At the r2SCAN+rVV10 level, a surface Mo atom (bonded to 10 Mo, and to F of the adsorbate; level with the adsorbate-free surface's top heavy atom; one of 7 alike) beside the adsorbed product of the step WF4* → WF3* + F* (earlier: WF6 dissociates at its bond to F, then the fragment gives F to the face) on bare Mo(110) slab (adsorbate coverage of 0.89 per nm²) (remark: the product may have lower forms) shows a shortest Mo–Mo bond length of 2.64 Å, a longest Mo-Mo bond distance of 3.17 Å and a Mo–F bond length to the adsorbate of 2.32 Å.